Simulation summary

Task: estimate the DFT (r2SCAN) result for a neutral As-site vacancy (V<sub>As</sub>) (next to 1 Ga and 3 In) in trigonal Ga<sub>3</sub>InN<sub>2</sub>As<sub>2</sub> [P3m1] (32-atom host supercell) (remark: doubtful).
Answer: net spin moment of the cell 0.092 μB and largest spin moment on one atom 0.013 μB

Task: estimate the DFT-PBEsol result for a Ga-on-Mg substitution (Ga<sub>Mg</sub>) in karrooite (Ti<sub>2</sub>MgO<sub>5</sub>) [Cmcm] (1 out of 6) (remark: doubtful: the moment doesn't fit the electron count, so bands are partly filled on this k-mesh).
Answer: net spin moment of the cell 0.709 μB and largest spin moment on one atom 0.061 μB